formula & symmetry & system & measured & functional & result \\
\hline
tetragonal ordered CaZr$_{0.5}$Ti$_{0.5}$O$_{3}$ & P4/mmm, No. 123 & - & - & SevenNet-l3i5 (machine-learned potential) & wavenumber of the lowest-lying optical phonon at the Brillouin zone centre (negative if imaginary) -212.6 cm-1 \\
orthorhombic As1 P1 Ru1 & Pmn2$_{1}$, No. 31 & uniaxial strain ε = -0.75% along [001] & - & DFT (PBE) & wavenumber of the lowest-lying optical phonon at the Brillouin zone centre (negative if imaginary) 129.6 cm-1 \\
tetragonal P1 Pb1 S1 Y1 & P4/mmm, No. 123 & +1.2% (001) biaxial strain & - & DFT (PBE) & wavenumber of the lowest-lying optical phonon at the Brillouin zone centre (negative if imaginary) 57.89 cm-1 \\
Ga2AlAsSb2 & P3m1 & - & - & r2SCAN meta-GGA & wavenumber of the lowest-lying optical phonon at the Brillouin zone centre (negative if imaginary) 44.74 cm-1 \\
PbSi2N4 & P21/m & - & - & DFT (PBEsol) & wavenumber of the lowest-lying optical phonon at the Brillouin zone centre (negative if imaginary) 16.37 cm-1 \\
orthorhombic Hf1 Si4 Ta1 Ti2 & Pmmm, No. 47 & - & - & DFT (PBE) & wavenumber of the lowest-lying optical phonon at the Brillouin zone centre (negative if imaginary) -33.89 cm-1 \\
rhombohedral Fe1 Pd1 & R$\bar{3}$m, No. 166 & - & - & EAM (force field) & wavenumber of the lowest-lying optical phonon at the Brillouin zone centre (negative if imaginary) 106.4 cm-1 \\
AuIn3 & Pm-3n & - & - & DFT (PBEsol) & wavenumber of the lowest-lying optical phonon at the Brillouin zone centre (negative if imaginary) -33.60 cm-1 \\
trigonal Mg1 Sb2 Si1 & P3m1, No. 156 & - & - & DFT (PBEsol) & wavenumber of the lowest-lying optical phonon at the Brillouin zone centre (negative if imaginary) 22.17 cm-1 \\
4H-SiC & P63mc & +1.6% biaxial strain in the (0001) plane & unstrained SiC (4H, P63mc): electronic permittivity 6.56 (in the basal plane) & DFT (PBE) & wavenumber of the lowest-lying optical phonon at the Brillouin zone centre (negative if imaginary) 190.7 cm-1; orientationally averaged electronic relative permittivity ε$_{r}$,∞ 7.205 \\
spinel tricobalt tetrasulfide & - & - & - & r2SCAN meta-GGA & wavenumber of the lowest-lying optical phonon at the Brillouin zone centre (negative if imaginary) 152.6 cm-1 \\
YPb2PS6 & Fm-3m & - & - & PET-MAD-S 1.6 (machine-learned potential) & wavenumber of the lowest-lying optical phonon at the Brillouin zone centre (negative if imaginary) -167.2 cm-1 \\
monoclinic Nb1 O5 Ta1 & Pm, No. 6 & +2.4% equibiaxial strain in (001), other strain components zero & - & PET-OMAD-S (machine-learned potential) & wavenumber of the lowest-lying optical phonon at the Brillouin zone centre (negative if imaginary) -312.5 cm-1 \\
rhombohedral Al1 B3 N4 & R3m, No. 160 & - & - & DFT (PBE) & wavenumber of the lowest-lying optical phonon at the Brillouin zone centre (negative if imaginary) 200.9 cm-1; orientationally averaged electronic relative permittivity ε$_{r}$,∞ 4.829 \\
tetragonal niobium phosphide (NbP) & I4$_{1}$md, No. 109 & -1% (001) biaxial strain & - & DFT (PBE) & wavenumber of the lowest-lying optical phonon at the Brillouin zone centre (negative if imaginary) 180.1 cm-1 \\
NbSe2 & - & sheet & - & GFN1-xTB (tight binding) & wavenumber of the lowest-lying optical phonon at the Brillouin zone centre (negative if imaginary) 111.5 cm-1 \\
Fe3Cu5 & Pmm2 & - & - & MACE-MPA-0 (machine-learned potential) & wavenumber of the lowest-lying optical phonon at the Brillouin zone centre (negative if imaginary) 97.96 cm-1 \\
Ru2Co2PdNi3 & Pmm2 & - & - & PET-OMat-S (machine-learned potential) & wavenumber of the lowest-lying optical phonon at the Brillouin zone centre (negative if imaginary) 117.2 cm-1 \\
WMoS4 & P-6m2 & at 0.5 GPa & - & PBE+D3(BJ) & wavenumber of the lowest-lying optical phonon at the Brillouin zone centre (negative if imaginary) 34.51 cm-1; orientationally averaged electronic relative permittivity ε$_{r}$,∞ 12.32 \\
Cd2SSe & P3m1 & - & - & DFT (PBEsol) & wavenumber of the lowest-lying optical phonon at the Brillouin zone centre (negative if imaginary) 36.94 cm-1 \\
cubic Cu1 Mg1 & Pm$\bar{3}$m, No. 221 & shear strain of +1.5% between the [001] and [110] directions & - & DFT (PBEsol) & wavenumber of the lowest-lying optical phonon at the Brillouin zone centre (negative if imaginary) 236.9 cm-1 \\
hexagonal Li1 N1 Ru1 & P6$_{3}$mc, No. 186 & +1.6% (0001) biaxial strain & - & DFT (PBEsol) & wavenumber of the lowest-lying optical phonon at the Brillouin zone centre (negative if imaginary) 53.36 cm-1 \\
orthorhombic ordered InTe$_{0.5}$S$_{0.5}$ & Fmmm, No. 69 & - & - & MACE-MPA-0 (machine-learned potential) & wavenumber of the lowest-lying optical phonon at the Brillouin zone centre (negative if imaginary) -28.89 cm-1 \\
rhombohedral C2 Ga1 Nb1 & R3m, No. 160 & - & - & DFT (PBE) & wavenumber of the lowest-lying optical phonon at the Brillouin zone centre (negative if imaginary) 130.0 cm-1 \\